formula	space group	functional	index of refraction (n)	birefringence	measured
GaSc$_{2}$F$_{9}$	P$\bar{3}$m1, #164	r2SCAN, of the electrons alone, at long wavelengths	1.450	0.001	-
ZrTiO4	Pc	r2SCAN, of the electrons alone, at long wavelengths	2.377	0.185	ZrTiO4 (Pbcn): refractive index 2.2 (film, at 500 nm)
Re$_{3}$Li$_{2}$RbO$_{12}$	R$\bar{3}$, #148	r2SCAN, of the electrons alone, at long wavelengths	1.589	0.025	-
KNaN$_{6}$	Cmme, #67	r2SCAN, of the electrons alone, at long wavelengths	1.607	0.255	-
Os$_{3}$Lu$_{8}$O$_{12}$F$_{24}$	P$\bar{4}$m2, #115	r2SCAN, of the electrons alone, at long wavelengths	1.505	0.005	-
MgNa$_{2}$GeO$_{4}$	Pc, #7	r2SCAN, of the electrons alone, at long wavelengths	1.610	0.013	-
HgK$_{2}$O$_{2}$	I4/mmm, #139	r2SCAN, of the electrons alone, at long wavelengths	1.725	0.211	-
Li2PbGeS4	I-42m	r2SCAN, of the electrons alone, at long wavelengths	2.588	0.011	-
Sr$_{3}$RbSbO$_{6}$	R$\bar{3}$c, #167	r2SCAN, of the electrons alone, at long wavelengths	1.863	0.013	-
ScOI (scandium oxyiodide)	P2$_{1}$/c, #14	r2SCAN, of the electrons alone	2.101	0.259	-
La2CdO2Se2	P42/nmc	r2SCAN, of the electrons alone, at long wavelengths	2.436	0.082	-
Li$_{4}$BN$_{5}$	P2/m, #10	r2SCAN, of the electrons alone, at long wavelengths	1.732	0.440	-